Crystal & Space group & System & Functional & Remark & Theoretical E$_g$ [eV] & experiment \\
\hline
tetragonal Li$_5$NiTi$_2$ & I4/mmm, No. 139 & - & HISS & - & 0.00 & - \\
Sc2O3 & R-3c & - & HSE06 hybrid DFT & - & 6.04 & Sc2O3 (cubic, Ia-3): band gap 6.0 eV \\
tetragonal NiCoCaGe$_2$ & I-4m2, No. 119 & -3% biaxial strain in the (001) plane & HSEsol & - & 0.00 & - \\
PNS2Cl6 & Immm & - & evGW0@r2SCAN & - & 4.56 & - \\
B-Ta2O5 & C2/c & -3% uniaxial strain along [100] & evGW@r2SCAN & - & 5.52 & unstrained Ta2O5 (phase not stated): band gap 4.0 eV (approximate) \\
tetragonal Al$_2$CuRh & P4/mmm, No. 123 & - & BEEF-vdW & - & 0.00 & - \\
C9H8ClNO3 & P-1 & at 6 GPa & DD-RSH-CAM & - & 5.26 & - \\
Al2SSe2 & I41md & at 4 GPa & HSE06 hybrid DFT & - & 3.23 & - \\
tetragonal AlW$_3$ & P4/mmm, No. 123 & - & HSE06 hybrid DFT & - & 0.00 & - \\
tetragonal RuSrBa$_2$Se$_6$ & I4/m, No. 87 & - & PBEsol+DMFT & - & 0.00 & - \\
Pb3CdS2Se2 & R3m & -0.75% biaxial strain in the (11-20) plane & HSE06 hybrid DFT & - & 1.00 & - \\
K2MnCl4Br2 & I4/mmm & - & GW (G₀W₀@r2SCAN) & - & 2.72 & - \\
cubic Ga$_7$Ti & Fm-3m, No. 225 & +1% biaxial strain in the (001) plane, other dimensions held & HSE06 hybrid DFT & - & 0.00 & - \\
Cd3SnTe4 & Pm-3m & - & HSE06 hybrid DFT & - & 0.00 & - \\
tetragonal AlInIr$_2$Ti$_2$Mg$_2$ & P-4m2, No. 115 & - & GW (G₀W₀@PBEsol) & - & 1.05 & - \\
trigonal Li$_2$ErLaSi$_2$ & P-3m1, No. 164 & on the lattice of LaErCu2Si2 & HISS & - & 0.00 & - \\
CuMnO2 & P-1 & +1% uniaxial strain along [100] & mBJ & - & 1.14 & - \\
tetragonal CuMo$_2$Al$_3$ & P4/mmm, No. 123 & on the lattice of Ti3Mo2Cu & HSE06 hybrid DFT & doubtful: the cell isn't fully relaxed & 0.00 & - \\
cubic Co$_2$VGe & Fm-3m, No. 225 & - & WC & - & 0.00 & - \\
rhombohedral ordered Al$_{0.5}$Ga$_{0.5}$ & R-3m, No. 166 & -1.5% biaxial strain in the (0001) plane, other dimensions held & HSE06 hybrid DFT & - & 0.00 & - \\
Pd3Ga7 & Im-3m & - & AM05 & - & 0.00 & - \\
cubic SnBa$_6$O$_8$ & Fm-3m, No. 225 & +3% biaxial strain in the (001) plane, other dimensions held & SCAN0 & - & 3.58 & - \\
monoclinic Zr$_4$Pt$_4$CN & C2/m, No. 12 & on the lattice of Hf4Zr4CN & HSE06 hybrid DFT & - & 0.00 & - \\
trigonal Mg$_2$Pb$_2$SSe$_3$ & P3m1, No. 156 & - & HSE06 hybrid DFT & - & 1.77 & - \\